DFT results

Cd2Sn2NAs3 (C2)
functional: PET-OMat-S+D3(BJ) (machine-learned potential)
min. optical phonon freq. at Γ (imag. as negative): 41.81 cm^-1

In2Ga2AsSb3 (No. 25)
functional: r2SCAN
min. optical phonon freq. at Γ (imag. as negative): 41.47 cm^-1